First-principles data

[r²SCAN] Zn6ScY (No. 123), point defect Cu(Zn) (next to 8 Zn), 1/24 substitution: lattice constant a = 4.533 Å, lattice constant c = 6.448 Å, mean distance from the doped site to its 8 nearest neighbours = 2.661 Å, change in volume per atom = -0.642 %
[r²SCAN] Cd2SeTe (No. 8), point defect In(Cd) (site 3 of 4), 1/16 substitution: lattice constant a = 16.63 Å, lattice constant b = 4.534 Å, lattice constant c = 7.756 Å, mean distance from the doped site to its 4 nearest neighbours = 2.809 Å, change in volume per atom = 0.974 %
[r²SCAN] PtZr6Sb2 (No. 157), point defect Ga(Sb), 1/12 substitution: lattice constant a = 7.842 Å, lattice constant c = 3.700 Å, mean distance from the doped site to its 9 nearest neighbours = 2.960 Å, change in volume per atom = -0.491 %
[r²SCAN] pilsenite (Bi4Te3), point defect Sn(Bi) (6-fold site), 1/16 substitution: lattice constant a = 4.447 Å, lattice constant c = 43.79 Å, mean distance from the doped site to its 6 nearest neighbours = 3.179 Å, change in volume per atom = -0.633 %
[r2SCAN+D3(BJ)] kawazulite (Bi2Te2Se), point defect O(Se), 1/7 substitution: lattice constant a = 4.291 Å, lattice constant c = 30.69 Å, mean distance from the doped site to its 6 nearest neighbours = 3.021 Å, change in volume per atom = -1.182 %
[r²SCAN] Ni3Co3Si4 (No. 25), point defect Pd(Ni) (next to 2 Co, 3 Ni and 6 Si), 1/12 substitution: lattice constant a = 3.796 Å, lattice constant b = 4.780 Å, lattice constant c = 6.555 Å, mean distance from the doped site to its 11 nearest neighbours = 2.559 Å, change in volume per atom = 1.199 %
[r²SCAN] Ga2InAs3 (No. 25): lattice constant a = 4.102 Å, lattice constant b = 12.34 Å, lattice constant c = 5.817 Å
[r²SCAN] Zr2PdAl (P4/mmm): lattice constant a = 3.043 Å, lattice constant c = 8.033 Å, density = 7.054 g/cm³, mean distance to the nearest neighbour = 2.929 Å, shortest distance between two atoms = 2.914 Å
[PBEsol] TaZrC2, slab model of the (010) surface, approximately 9 Å thick: lattice constant a = 3.204 Å, lattice constant b = 6.438 Å, mean distance to the nearest neighbour = 2.187 Å, height between the outermost atoms = 6.908 Å
[PBEsol] chalcopyrite InAgS2 (No. 122), point defect Lu(Ag), x_Lu = 12.5%: lattice constant a = 5.835 Å, lattice constant c = 11.53 Å, mean distance from the doped site to its 4 nearest neighbours = 2.546 Å, change in volume per atom = 2.906 %
[r²SCAN] Pd8AuSn6 (R-3), Zn substituting for Pd (12-fold site), 1 in 16: lattice constant a = 7.801 Å, lattice constant c = 16.42 Å, mean distance from the doped site to its 12 nearest neighbours = 2.941 Å, change in volume per atom = -0.410 %
[r²SCAN] AlFeCrHf (No. 216): lattice constant a = 6.174 Å
[r²SCAN] Lu3YLa2O9 (No. 156), point defect Sr(Lu) (site 2 of 3), 1/9 substitution: lattice constant a = 3.751 Å, lattice constant c = 17.60 Å, mean distance from the doped site to its 4 nearest neighbours = 2.467 Å, change in volume per atom = 1.581 %
[r2SCAN+D3(BJ)] Ga7AlTe2Se6 (P3m1): lattice constant a = 3.836 Å, lattice constant c = 32.62 Å
[r²SCAN] Ag5Pd (No. 65), point defect Au(Pd), 1/6 substitution: lattice constant a = 4.106 Å, lattice constant b = 12.01 Å, lattice constant c = 4.111 Å, mean distance from the doped site to its 12 nearest neighbours = 2.892 Å, change in volume per atom = 0.483 %
[r²SCAN] WVB2 (No. 38): lattice constant a = 3.029 Å, lattice constant b = 3.109 Å, lattice constant c = 8.230 Å, density = 10.99 g/cm³, mean distance to the nearest neighbour = 2.052 Å, mean distance from B to its 2 nearest neighbours = 1.826 Å
[r²SCAN] BiCuO2 (No. 71), point defect H(O), 1/16 substitution: lattice constant a = 3.968 Å, lattice constant b = 5.928 Å, lattice constant c = 11.13 Å, mean distance from the doped site to its nearest neighbour = 1.499 Å, change in volume per atom = -0.714 %
[r²SCAN] MgSc6SnN8 (P-42m), Si substituting for N (next to 1 Mg and 3 Sc), 1 in 16: lattice constant a = 4.968 Å, lattice constant c = 9.699 Å, mean distance from the doped site to its 4 nearest neighbours = 2.505 Å, change in volume per atom = 3.870 %
[HSE06] Tl6SI4 (P4/mnc), Cd substituting for Tl (site 1 of 2), 1 in 24: lattice constant a = 9.452 Å, lattice constant c = 9.889 Å, mean distance from the doped site to its nearest neighbour = 2.603 Å, change in volume per atom = -0.624 %
[r²SCAN] Sn3InPt12 (No. 123), point defect Pd(Pt) (site 1 of 5), 1/24 substitution: lattice constant a = 4.020 Å, lattice constant c = 16.09 Å, mean distance from the doped site to its 12 nearest neighbours = 2.846 Å, change in volume per atom = -0.053 %
[r²SCAN] SrAg2SnS3Se (P1): lattice constant a = 6.346 Å, lattice constant b = 6.380 Å, lattice constant c = 6.398 Å
[r²SCAN] Co6MoTi (No. 123), point defect Al(Co) (next to 8 Co, 2 Mo and 2 Ti), 1/24 substitution: lattice constant a = 3.551 Å, lattice constant c = 7.156 Å, mean distance from the doped site to its 12 nearest neighbours = 2.558 Å, change in volume per atom = 1.186 %
[PBEsol] Co2TiSc, slab model of the (110) surface, approximately 8 Å thick: lattice constant a = 4.202 Å, lattice constant b = 6.181 Å, mean distance to the nearest neighbour = 2.457 Å, height between the outermost atoms = 6.781 Å
[HSE06] Si2N2O (Cmc21), W substituting for Si, 1 in 24: lattice constant a = 8.964 Å, lattice constant b = 5.525 Å, lattice constant c = 4.877 Å, mean distance from the doped site to its 4 nearest neighbours = 1.939 Å, change in volume per atom = 1.581 %